Zr2Ga in I4/mcm by r²SCAN+D3 → net magnetic moment μ 0.0 μB per atom